First-principles data

KS2Yb, (11-20) thin film, roughly 8 Å in thickness, outermost K sites occupied by Cs | BEEF-vdW (remark: 4f levels left out) | EA: 2.12 eV